First-principles data

gas-phase reaction SnMe3(OiPr) → SnMe2(OiPr) + Me
functional: ωB97M(2)//PBE0-D3(BJ)
bond strength as the dissociation enthalpy at T = 298 K: 292.7 kJ mol⁻¹

gas-phase reaction V(NtBu)(OMe)3 → V(NtBu)(OMe)2 + OMe
functional: ωB97M-V//PBE0-D3(BJ)
remark: not checked against measurements; unsure, as CCSD(T) disagrees
bond strength as the dissociation enthalpy at T = 298 K: 325.0 kJ mol⁻¹
Gibbs free energy change of the reaction at 298 K and 1 bar: 273 kJ mol⁻¹
Gibbs free energy change of the reaction at 500 K and 1 bar: 236 kJ mol⁻¹
Gibbs free energy change of the reaction at 700 K and 1 bar: 199 kJ mol⁻¹

the gas-phase reaction PbBr → Pb + Br
functional: ωB97M-V//PBE0-D3(BJ)
remark: spin-orbit coupling is treated only roughly
bond strength as the dissociation enthalpy at T = 298 K: 253.4 kJ mol⁻¹
Gibbs free energy change of the reaction at 298 K and 1 bar: 230 kJ mol⁻¹
Gibbs free energy change of the reaction at 500 K and 1 bar: 214 kJ mol⁻¹
Gibbs free energy change of the reaction at 700 K and 1 bar: 198 kJ mol⁻¹

the gas-phase reaction Co(vtms)(CO)2(NO) → Co(vtms)(CO)(NO) + CO, vtms: vinyltrimethylsilane
functional: r²SCAN-D4//PBE0-D3(BJ)
remark: this method missed its lab check; the functionals disagree widely; the program warned about an electronic state
bond strength as the dissociation enthalpy at T = 298 K: 144.0 kJ mol⁻¹

gas-phase reaction In(mmp)3 → In(mmp)2 + mmp, mmp: 1-methoxy-2-methyl-2-propoxo
functional: r²SCAN-D4//PBE0-D3(BJ)
remark: not checked against measurements
bond strength as the dissociation enthalpy at T = 298 K: 328.7 kJ mol⁻¹

the gas-phase reaction Se(vinyl)Cl → SeCl + vinyl
functional: ωB97M(2)//PBE0-D3(BJ)
remark: not checked against measurements
bond strength as the dissociation enthalpy at T = 298 K: 305.4 kJ mol⁻¹

the gas-phase reaction PMe2(vinyl) → PMe2 + vinyl
functional: CCSD(T)//PBE0-D3(BJ)
remark: not checked against measurements
bond strength as the dissociation enthalpy at T = 298 K: 344.0 kJ mol⁻¹

gas-phase reaction Ge(vinyl)Cl3 → GeCl3 + vinyl
functional: CCSD(T)//PBE0-D3(BJ)
remark: not checked against measurements
bond strength as the dissociation enthalpy at T = 298 K: 362.9 kJ mol⁻¹

gas-phase reaction SeHI → SeH + I
functional: CCSD(T)//PBE0-D3(BJ)
remark: spin-orbit coupling is treated only roughly
bond strength as the dissociation enthalpy at T = 298 K: 164.6 kJ mol⁻¹

gas-phase reaction Mo(CF3)F5 → MoF5 + CF3
functional: CCSD(T)//PBE0-D3(BJ)
bond strength as the dissociation enthalpy at T = 298 K: 89.3 kJ mol⁻¹

gas-phase reaction IrCp(chd) → Ir(chd) + Cp, chd: 1,3-cyclohexadiene
functional: ωB97M(2)//PBE0-D3(BJ)
remark: not checked against measurements
bond strength as the dissociation enthalpy at T = 298 K: 560.2 kJ mol⁻¹

gas-phase reaction TiI → Ti + I
functional: ωB97M(2)//PBE0-D3(BJ)
remark: a ground state's spin is unsure
bond strength as the dissociation enthalpy at T = 298 K: 279.3 kJ mol⁻¹

gas-phase reaction LaCp2(OSiMe3) → LaCp2 + OSiMe3
functional: r²SCAN-D4//PBE0-D3(BJ)
remark: not checked against measurements
bond strength as the dissociation enthalpy at T = 298 K: 518.2 kJ mol⁻¹

gas-phase reaction BMe2I → BMe2 + I
functional: ωB97M(2)//PBE0-D3(BJ)
remark: not checked against measurements
bond strength as the dissociation enthalpy at T = 298 K: 361.3 kJ mol⁻¹

gas-phase reaction CH2I2 → CHI2 + H
functional: ωB97M-V//PBE0-D3(BJ)
bond strength as the dissociation enthalpy at T = 298 K: 404.6 kJ mol⁻¹
Gibbs free energy change of the reaction at 298 K and 1 bar: 368 kJ mol⁻¹
Gibbs free energy change of the reaction at 500 K and 1 bar: 341 kJ mol⁻¹
Gibbs free energy change of the reaction at 700 K and 1 bar: 314 kJ mol⁻¹

gas-phase reaction IrCp(CO)(NH3) → IrCp(NH3) + CO
functional: ωB97M-V//PBE0-D3(BJ)
remark: not checked against measurements
bond strength as the dissociation enthalpy at T = 298 K: 258.5 kJ mol⁻¹
Gibbs free energy change of the reaction at 298 K and 1 bar: 206 kJ mol⁻¹
Gibbs free energy change of the reaction at 500 K and 1 bar: 170 kJ mol⁻¹
Gibbs free energy change of the reaction at 700 K and 1 bar: 134 kJ mol⁻¹